Calculated properties

barium calcium tungsten oxide (Ba₂CaWO₆) (space group C2/m); r²SCAN; m*_DOS (electrons) 1.7 m₀; effective density of states in the conduction band at 300 K 5.5e+19 per cm³; energy separation to the next conduction band 0.87 eV; hole mass 3.2 m₀; mdh* 11 m₀; VB effective density of states at 300 K 9.4e+20 per cm³
Fe₃Pd₂ intermetallic (space group P4/mmm); r²SCAN; Re(ε) at 633 nm -7.3; imaginary part of the dielectric constant at a wavelength of 633 nm 20